Calculated properties

Compound	Space group	Case	Method	Defect's formation energy in mid-gap, under the growth that favours it [eV]
PbRb4O4	P-1	point defect H(i)	the study of a defect (r2SCAN, against HSE06's band edges, with one trapped carrier's self-interaction removed)	0.56